Simulation summary

We ran r²SCAN on monoclinic indium ruthenium oxide InRuO$_{4}$ (P2/c, #13) and found that its volume per atom is 12 Å^3/atom.
We ran r²SCAN on Co2CuGe3 (C2/m) and found that its volume per atom is 13 Å^3/atom.
We ran r²SCAN on orthorhombic scandium aluminum titanium oxide ScAlTiO$_{5}$ (Pnnm, #58) and found that its volume per atom is 13 Å^3/atom.
When Zr6CoIn2 (P-62m) is calculated with r²SCAN, the volume per atom is 22 Å^3/atom.
We ran r²SCAN on orthorhombic manganese silver germanide Mn$_{5}$AgGe$_{4}$ (Pmm2, #25) and found that its volume per atom is 17 Å^3/atom.
When monoclinic Te$_{2}$S (Pm, #6) is calculated with r2SCAN+rVV10, the volume per atom is 31 Å^3/atom.
When rhombohedral Mg-Mn-Ga compound Mg$_{2}$Mn$_{3}$Ga (R-3m, #166) is calculated with r²SCAN, the volume per atom is 17 Å^3/atom.
We ran r²SCAN on Lu2RuO5 (Cm) and found that its volume per atom is 12 Å^3/atom.
When orthorhombic aluminum vanadium oxide Al$_{2}$VO$_{4}$ (Imma, #74) is calculated with r²SCAN, the volume per atom is 10 Å^3/atom.
We ran r²SCAN on InWO3 (Pn-3) and found that its volume per atom is 14 Å^3/atom.
We ran r2SCAN+rVV10 on triclinic scandium tungsten telluride Sc$_{2}$WTe$_{5}$ (P1, #1) and found that its volume per atom is 29 Å^3/atom.
When monoclinic CuSi$_{2}$O$_{5}$ (P2/m, #10) is calculated with r2SCAN+U+rVV10, the volume per atom is 11 Å^3/atom.
We ran r2SCAN+rVV10 on Y2Cu2MgS5 (I4/mmm) and found that its volume per atom is 20 Å^3/atom.
We ran r2SCAN+rVV10 on orthorhombic magnesium molybdenum fluoride MgMoF$_{8}$ (P2$_{1}$2$_{1}$2, #18) and found that its volume per atom is 13 Å^3/atom.
When monoclinic platinum gallium boride Pt$_{2}$GaB$_{2}$ (P2$_{1}$, #4) is calculated with r²SCAN, the volume per atom is 12 Å^3/atom.
We ran r²SCAN on triclinic scandium iridium sulfide ScIrS$_{3}$ (P-1, #2) and found that its volume per atom is 19 Å^3/atom.
When orthorhombic lanthanum copper titanium oxide La$_{2}$CuTiO$_{6}$ (Pmc2$_{1}$, #26) is calculated with HSE, the volume per atom is 12 Å^3/atom.
We ran r2SCAN+rVV10 on orthorhombic ordered CdTe$_{0.2}$Se$_{0.8}$ (Imm2, #44) and found that its volume per atom is 30 Å^3/atom.
When Sr3Cu2Tc3O10 (P1) is calculated with r2SCAN+U, the volume per atom is 12 Å^3/atom.
When monoclinic copper zirconium molybdenum nitride CuZr$_{2}$MoN$_{4}$ (Cm, #8) (no spin) is calculated with r²SCAN, the volume per atom is 12 Å^3/atom.
When tetragonal molybdenum arsenide Mo$_{3}$As$_{5}$ (P-4n2, #118) is calculated with r2SCAN+rVV10, the volume per atom is 16 Å^3/atom.
We ran r2SCAN+rVV10 on tetragonal copper zinc aluminum telluride CuZn$_{2}$AlTe$_{4}$ (I-42m, #121) and found that its volume per atom is 28 Å^3/atom.
When orthorhombic zirconium chromium germanide ZrCrGe$_{2}$ (Pbam, #55) (no spin) is calculated with r²SCAN, the volume per atom is 16 Å^3/atom.
We ran r²SCAN on monoclinic SiAs$_{2}$Se$_{5}$ (C2/m, #12) and found that its volume per atom is 27 Å^3/atom.